Crystal	Symmetry	System	Method	Remark	Result	observed
Ru	-	(0001)-plane biaxial strain: +0.75%	PBEsol	-	frequency of the lowest Γ-point optical mode (negative values denote imaginary frequencies) 195.6 cm^-1	-
GaAlN2	P3m1	P3m1 order with 17% unlike pairs	PBE	doubtful: it includes the strain energy of another functional's geometry	E_f -0.84 eV/atom	-
Sn4Ge9Si3	P3m1	uniaxial strain ε = +3% along [0001]	PBEsol	-	⟨ε⊥⟩ -0.528 %	-
PtCu2	P-3m1	(0001)-plane biaxial strain: +0.5%	revPBE	-	near-Fermi-level density of states (DOS, window half-width ≈ 0.2 eV) 0.387 states/eV per atom; average Fermi velocity 7.852 10⁵ m/s; energy relative to the unstrained structure 0.678 meV per atom; mean in-plane stress σ∥ (positive = tensile) 1.501 GPa	-
MgAgAuSn	F-43m	-	revPBE+D3(BJ)	-	E_f -0.26 eV/atom	-
HfTaMoC3	P3m1	strained +3% in shear between [1-100] and [11-20]	r2SCAN	-	near-Fermi-level density of states (DOS, window half-width ≈ 0.2 eV) 0.384 states/eV per atom; energy relative to the unstrained structure 6.453 meV per atom; shear stress τ 6.045 GPa	-
2H-WSe2	-	(0001)-plane biaxial strain: +2%	GFN1-xTB (tight binding)	-	calculated energy gap 1.37 eV	unstrained WSe2 (2H, P63/mmc): band gap = 1.2 eV (bulk, indirect)
ScGaN2	C2/m	-	PBE	-	E_f -0.91 eV/atom	-
SrPbTi2O6	Pmm2	+2.4% biaxial strain in the (100) plane	PBEsol	without LO-TO splitting	top zone-centre optical mode 659 cm^-1	-
ZrSi4GeN8	I-4	+0.8% biaxial strain in the (001) plane	mBJ	-	calculated Eg^dir 3.479 eV	-
rhodochrosite (MnCO3)	-	(10-10)-plane biaxial strain: -0.5%	LDA+U	-	highest spin magnetic moment among all atomic sites 4.588 μ_B	unstrained MnCO3 (calcite, R-3c): ordered moment = 5 μB (for Mn)
AuScSTe	R3m	-	PBE	-	E_f -0.74 eV/atom	-